DFT results

monoclinic CBr4 (C2/c), at 6 GPa / DD-RSH-CAM / calculated electronic band gap: 4.16 eV